1. gaseous SiF2I, name: difluoroiodosilyl radical: ωB97X-D3(BJ) zero-point energy correction 0.180 eV
2. gaseous TaCl4(OiPr), name: tetrachloro(isopropoxo)tantalum: ωB97X-D3(BJ) zero-point energy correction 2.838 eV